compound & case & functional & remark & transition-state energy relative to that on the clean surface, both referenced to the gas phase [eV] \\
\hline
the reaction CH3OH* → CH3O* + H* on Ru(10-15) precovered with 0.6 cymene per nm² & 1.69 nm² cell, cymene: p-cymene & rev-vdW-DF2 & this method missed its lab check on clean surfaces' barriers; the search may have missed a lower arrangement of the layer; the clean surface's cell may differ in width & 0.21 \\